First-principles data

At the PBEsol level, Si: silicon with 2 Pt and 2 H added, in charge state −2, structure 56c6e4 shows an E − E_start of 0.13 eV.